Calculated properties

Calculations on gaseous Cr(acac)⁻ (septet, anion of: (acetylacetonato)chromium) with r2SCAN-D4//ωB97X-D3(BJ) (remark: the quintet is spin-contaminated, so the true gap may differ much) yield an Eel(quintet) − Eel(septet) of 0.53 eV. With r2SCAN+rVV10, we obtain for Mg/Cu(100) surface alloy with 0.25 ML Mg in the top layer (remark: the added element's arrangement is assumed) a d-band centre of top-layer Cu with respect to EF of -2.71 eV. With transition-state theory on ωB97M-V//r2SCAN+rVV10, we obtain for bis(tert-butylimido)bis(dimethylamido)molybdenum adsorbed on a full inhibitor layer of bis(dimethylamino)dimethylsilane (bound by SiMe2(NMe2)2 + H* → SiC4H12N* + C2H7N; 1.8 per nm²), less one molecule per cell, on amorphous Al2O3 film surface with an areal OH density of 7.2/nm² (1.11 nm² surface unit cell) (remark: not checked against measurements; crowded by its periodic images; it binds more strongly between the inhibitors; one patch of a glass that a learned potential made; rates may be too high at low temperature; the slab has a lower form; with estimated vibrations) a kB T² d ln k_des/dT for molecular desorption at 250 °C of 1.29 eV, a 150 °C rate constant for desorption as the intact molecule, as log10(k/s⁻¹) of 4.3, a 250 °C rate constant for desorption as the intact molecule, as log10(k/s⁻¹) of 7.3 and a 350 °C rate constant for desorption as the intact molecule, as log10(k/s⁻¹) of 9.2. Calculations on an O atom (neighbours Ga at 1.84 Å (which has 4 O), In at 2.09 Å (5 O), In at 2.14 Å (6 O)) in amorphous In-Ga-Zn oxide (In:Ga:Zn = 5:1:3) (defect-free, quenched sample 2) with LAK ΔSCF on r2SCAN geometries (remark: not checked against measurements; a learned potential made the glass) yield an oxygen 1s core-level binding energy minus its mean value in the film without defects of 0.34 eV. With r2SCAN+rVV10, we obtain for polar orthorhombic (Pca21) HfO2 with Y on 6.25% of the cation sites and compensating vacancies on 1.56% of the O sites ((001) film at +2% biaxial strain, one quasi-random Hf30Y2O63 cell) an Y effective coordination number of 6.3, a mean bond length at Y sites of 2.273 Å, a Hf effective coordination number of 6.5, a mean bond length at Hf sites of 2.140 Å, an O effective coordination number of 3.3 and a mean bond length at O sites of 2.145 Å. Calculations on F_i in silicon-I (q = -1, no scattering by free electrons or holes) with HSE06 (partly with r2SCAN force constants) + T-matrix and Boltzmann transport (remark: the same calculation in r2SCAN missed its lab check on dopants that give free carriers) yield a defect density threshold for 10% suppression of κph at T = 300 K of 1e+19 cm^-3 and a defect density threshold for 50% suppression of κph at T = 300 K of 2.8e+20 cm^-3. With scalar-relativistic r2SCAN, we obtain for an isolated pair of neutral P and Ta atoms (lowest electronic state found, the interaction energy over the bare nuclei's repulsion) (remark: not checked against measurements; lacks spin-orbit coupling, which matters here) a ratio of the interatomic potential to the unscreened nuclear Coulomb repulsion at 1.5 Å of 0.000972, a ratio of the interatomic potential to the unscreened nuclear Coulomb repulsion at 1.6 Å of 0.000439, a ratio of the interatomic potential to the unscreened nuclear Coulomb repulsion at 1.8 Å of -0.000230 and a ratio of the interatomic potential to the unscreened nuclear Coulomb repulsion at 2 Å of -0.000533. Calculations on an O atom (bonded to 2 In and 1 Ga; 2.75 Å from the defect) at an O vacancy holding one H (charge +1; as H on metal; the missing O was bonded to 3 In and 1 Ga; nearest metals Ga at 1.8 Å, In at 2.3 Å, In at 2.4 Å, In at 2.8 Å and In at 3.7 Å) in amorphous InGaO_x (In/Ga = 3/1) with HSE06 on r2SCAN geometries (remark: such values missed their lab check; a learned potential made the glass) yield an electric quadrupole coupling constant C_Q of the O-17 nucleus of 4.36 MHz. Calculations on an extra Zn atom in amorphous MgAl2O4 (charge +2, mean over cells) with DD-PBE0 on r2SCAN geometries (remark: not checked against measurements; a learned potential made the glass; a lower path may be missing) yield a migration barrier over 10 Å from the lowest-energy site of 1.88 eV. Calculations on an O atom (bonded to 3 In and 1 Zn at 1.94 to 2.28 Å) in a-InGaZnO (In:Ga:Zn = 4:2:3) (melt-quench model no. 4, without defects) with r²SCAN (remark: such values missed their lab check; a learned potential made the glass) yield an electric quadrupole coupling constant C_Q of the O-17 nucleus of 1.76 MHz and an EFG tensor asymmetry of 0.34. With r²SCAN, we obtain for Heusler Pd2ScAl (remark: the lattice has imaginary phonons at 295 K in one or more functionals) a lattice constant a of 6.3428 Å. With optB88-vdW//rev-vdW-DF2, we obtain for PH* → H* + P* on Si-terminated NiSi2(111) (remark: not checked against measurements) a surface reaction energy ΔE, each adsorbate in its own cell of -0.55 eV. With RPBE on rescaled rev-vdW-DF2 geometries, we obtain for atomic nitrogen adsorbed on the aluminum-terminated (100) surface of RuAl (nitrogen in the energetically favored site, area density 1.4 nm⁻²) (remark: the same calculation in rev-vdW-DF2 missed its lab check on pure metals) a N adsorbate formation energy relative to NH3(g) less 3/2 H2(g) (negative means exothermic) of 0.65 eV. With TASK, we obtain for rock-salt titanium carbide (space group Fm-3m, No. 225) (remark: not checked against measurements) a ρ₀λ product (constant mean free path approximation) of 23.4 ×10⁻¹⁶ Ω m². Calculations on the reaction Si-H + HF → Si-F + H2 of one molecule with one Si-H bond in silicon-rich hydrogenated amorphous silicon nitride (SiN:H) with 13% H (modelled as Si52N56H16) (at one 1.48 Å bond picked as typical, with the attacked Si bonded to 1 H, 2 N and 1 Si, and the leaving H to 1 Si) with r2SCAN+rVV10 (remark: this method missed its lab check on reaction energies; the glass is a bond-switching model) yield a ΔrG at 25 °C and gas partial pressures of 1 bar each, with the by-product released as a gas of -1.38 eV, a ΔrG at 400 °C and gas partial pressures of 1 bar each, with the by-product released as a gas of -1.29 eV and a ΔrG at 900 °C and gas partial pressures of 1 bar each, with the by-product released as a gas of -1.21 eV. With r2SCAN+rVV10, we obtain for RuCpEt(CO)2 adsorbed on Co(0001), with a full layer of H in fcc hollows (coverage 1.19 per nm², intact) a surface distortion energy of 0.00 eV, an adsorbate distortion energy of 0.02 eV, an interaction energy of adsorbate and substrate frozen in their adsorbed geometries of -0.66 eV and a ΔEc,nl on adsorption (nonlocal dispersion term) of -0.56 eV.